According to DFT-r2SCAN, TaFePt2 (I4/mmm, #139) has a density of states within about 0.2 eV of the Fermi level of 0.446 states/eV per atom, a mean Fermi velocity of 4.454 10⁵ m/s, a spin polarisation near the Fermi level of -47.58 % and a largest spin moment on one atom of 2.863 μB.

At the DFT (LDA) level, the (100) surface plane of Na3CoO2 (P42/mnm, #136) (t_film = 13.9 Å) shows a largest spin moment on one atom of 1.746 μB.

At the rVV10 level, TaW3Se6Te2 (P3m1, #156) shows a density of states within about 0.4 eV of the Fermi level of 0.251 states/eV per atom.

At the SG4 level, ZrTiAs2 (P-3m1) (remark: doubtful: it includes the strain energy of another functional's geometry) shows a formation energy of -1.1 eV/atom.

According to DFT-PBEsol, ZrGe2O6 (P-31m) has a theoretical band gap of 3.5 eV.

At the SevenNet-l3i5 (machine-learned potential) level, Sc3SbTe2 (C2/c) shows a formation energy of -1.1 eV/atom.

According to DFT-HSE06, a C atom occupying an O lattice site (C_O) (next to 2 V) in cubic HfV2O7 (Pa-3, #205) (1 of 28 replaced) (remark: doubtful: two programs disagree under PBEsol) has a largest spin moment on one atom of 0.993 μB.

According to SevenNet-l3i5 (machine-learned potential), In3GaPSb3 (Cm, #8) has an elastic Debye temperature of 194.5 K.